First-principles data

The (010) surface of monoclinic TlHfS2F [P21/m, No. 11] (film thickness 12.7 Å) was studied in TM, where its calculated smallest direct gap equals 1.450 eV.
Within hybrid DFT (HSE06), Cd at the Al position (site 1 of 2) in defect chalcopyrite HgAl2S4 (1/10 substitution) is found to have a calculated largest spacing between adjacent energy levels near the Fermi level of 2.744 eV, a calculated occupied-unoccupied gap of 0.000 eV, a total magnetization of the cell of 1 μ_B and a largest on-site spin moment of 0.110 μ_B.
Within DFT (PBEsol), cubic Ca2RuH6 [Fm-3m, No. 225] is found to have an average volume per atom of 10.0 Å3/atom.
Within DFT (r2SCAN), a neutral Nb vacancy (site 1 of 3) in a sheet of Nb3WSe8 (36 atoms/cell) is found to have an electron work function of 5.60 eV.
The (110) surface of tetragonal Co3Ga2 [P4/mmm, No. 123] (film thickness 4.0 Å) was studied in DFT (r2SCAN) (remark: doubtful), where its electron work function equals 4.57 eV.
AgZn2InS4 [I-42m] was studied in CAM-B3LYP+SOC, where its calculated largest spacing between adjacent energy levels near the Fermi level equals 4.844 eV and its calculated occupied-unoccupied gap equals 4.844 eV. When Ag0.5In0.5ZnS2 (alloy) is measured, the optical gap is 1.95 eV (solid solution of ZnS and AgInS2).
The (001) surface of triclinic SnZnO2 [P-1, No. 2] (film thickness 22.2 Å) was studied in hybrid DFT (HSE06), where its calculated smallest direct gap equals 2.521 eV.
Within vdW-DF3-opt2, orthorhombic Pd5Ag [Cmmm, No. 65] is found to have a density of electronic states g(E) within roughly 0.2 eV on either side of the Fermi level of 1.503 states/eV per atom.
Within DFT (r2SCAN), Ga at the Au position (next to 2 Si) in orthorhombic Ba2Au3Si [Pmm2, No. 25] (1/12 substitution) is found to have a density of electronic states g(E) within roughly 0.4 eV on either side of the Fermi level of 0.495 states/eV per atom.
Within optB86b-vdW, Zr at the Nb position in ζ-diniobium pentoxide (1/8 substitution) is found to have a calculated largest spacing between adjacent energy levels near the Fermi level of 2.565 eV and a calculated occupied-unoccupied gap of 0.305 eV. In the lab, undoped Nb2O5 (phase not stated) shows a band gap of 3.4 eV (approximate).
Within DFT (PBEsol), rhombohedral Ti2Cr2C3 [R-3m, No. 166] is found to have a density of electronic states g(E) within roughly 0.2 eV on either side of the Fermi level of 0.742 states/eV per atom.
Pb4SO7 [R3] was studied in DFT (PBEsol) (remark: doubtful: the cell and its end members may not have kept one structure), where its enthalpy of mixing ΔH_mix from the Pa-3 end members PbO2 and PbS2 equals 121.1 meV atom⁻¹.
Within DFT (LDA), the (110) surface of half-Heusler NiMnSb [F-43m, No. 216] (film thickness 4.1 Å) is found to have a γ_surf of 1.72 J m⁻².
1T-TaS2 [P-3m1] was studied in optB88-vdW, where its density of electronic states g(E) within roughly 0.4 eV on either side of the Fermi level equals 0.481 states/eV per atom.
Within DFT (r2SCAN), the (100) surface of tetragonal SrRh2SiAs [I4mm, No. 107] (film thickness 4.1 Å) is found to have a nearest-neighbor distance averaged over all atoms of 2.472 angstrom, a film thickness (nucleus to nucleus) of 2.581 angstrom and a shortest interatomic distance of 2.299 angstrom.
Within DFT (r2SCAN), tetragonal Zr4NiGa [I422, No. 97] is found to have an average volume per atom of 19.3 Å3/atom.
Au at the Co position in cubic MnCo2Al [Fm-3m, No. 225] (1/16 substitution) was studied in DFT (r2SCAN), where its energy of substitution equals -0.08 eV.
A neutral Tl-on-Al antisite in cubic NaTl2AlF6 [Fm-3m, No. 225] (40-atom simulation cell, with respect to the elemental phases) was studied in optB88-vdW (remark: doubtful: it includes the strain energy of another functional's geometry), where its E_form equals 8.25 eV.
Al substituting for Si (4-fold site) in La2Cu4ZnSi3 [C222] (1 in 9) was studied in DFT (r2SCAN), where its energy of substitution equals 0.20 eV.
Within DFT (r2SCAN), monoclinic La2NiPtO6 [C2/m, No. 12] (remark: not the ground state) is found to have an a of 9.715 angstrom, a lattice constant b of 5.511 angstrom and a lattice constant c of 5.671 angstrom.
Within DFT (PBEsol), a neutral Te vacancy (site 2 of 2) in trigonal Pb3SSeTe [P3m1, No. 156] (36-atom simulation cell, with respect to the elemental phases) (remark: doubtful: this method may have relaxed the cell to another structure than the given one) is found to have an E_form of 2.00 eV.
A neutral Ag-on-Zn antisite in tetragonal Ag9Zn2Al [P4/mmm, No. 123] (24 atoms/cell) was studied in DFT (PBEsol), where its density of electronic states g(E) within roughly 0.4 eV on either side of the Fermi level equals 0.279 states/eV per atom.
Si at the Al position (next to 4 N) in monoclinic Al5N4As [Cm, No. 8] (1/15 substitution) was studied in SOGGA, where its density of electronic states g(E) within roughly 0.4 eV on either side of the Fermi level equals 0.093 states/eV per atom.
The (10-10) surface of Mg4NiAu2 [R-3m] (6.4 Å film) was studied in r2SCAN+rVV10, where its γ_surf equals 1.32 J m⁻².
The (100) surface of tetragonal LaBi3 [I4/mmm, No. 139] (film thickness 7.1 Å) was studied in hybrid DFT (HSE06), where its calculated VBM–CBM gap equals 0.00 eV.
Within hybrid DFT (HSE06), the (10-10) surface of trigonal K2Mg2Si2O7 [P-31m, No. 162] (film thickness 13.2 Å) is found to have a calculated VBM–CBM gap of 4.39 eV.
Within DFT (PBEsol), the (100) surface of orthorhombic potassium cuprate(III) [Cmcm, No. 63] (film thickness 8.9 Å) is found to have a CBM depth below vacuum of 3.31 eV.
Cd at the Na position in tetragonal NaMgSb [P4/nmm, No. 129] (dopant: Cd, 6.25%) was studied in hybrid DFT (HSE06), where its largest on-site spin moment equals 0.181 μ_B.
The (010) surface of Pb4SnS4Se [Cm] (4.2 Å film) was studied in r2SCAN+SOC (remark: doubtful: it includes the strain energy of another functional's geometry), where its γ_surf equals 0.15 J m⁻².
The (0001) surface of La3Co3Bi [P63/m] (8.5 Å film) was studied in hybrid DFT (HSE06) (remark: doubtful), where its electron work function equals 2.66 eV.
Within DFT (LDA), trigonal CoAuAgSn2 [P3m1, No. 156] (remark: doubtful: it includes the strain energy of another functional's geometry) is found to have a heat of formation of 0.10 eV atom⁻¹.
A sheet of monoclinic HfTaSSe3 [Pm, No. 6] (layer number N = 1) was studied in DFT (LDA), where its calculated VBM–CBM gap equals 0.00 eV.